monoclinic Ag4La5 (C2/m, #12); r²SCAN (remark: metallic, and in good metals electrons carry most of the heat); Pugh ratio (K/G) 3.75; compressional wave velocity 2.95 km s⁻¹; transverse sound velocity 1.31 km s⁻¹; mean acoustic wave velocity 1.48 km s⁻¹; Debye temperature (ΘD) 141 K; κ_min 0.32 W/m-K